ωB97X-D3(BJ) predicts that the product complex of the gas-phase ligand exchange Ni(dmap)2 + AlH3 → NiH(dmap) + AlH2(dmap) (singlet; dmap: 1-dimethylamino-2-propoxide) (remark: spin-contaminated) has a Ni-O distance (bond that the reaction breaks) of 3.47 Å, a Ni-O Mayer bond order (bond that the reaction breaks) of 0.00, a Al-H distance (bond that the reaction breaks) of 3.56 Å, a Al-H Mayer bond order (bond that the reaction breaks) of 0.00, a Ni-H distance (bond that the reaction forms) of 1.47 Å and a Ni-H Mayer bond order (bond that the reaction forms) of 1.00.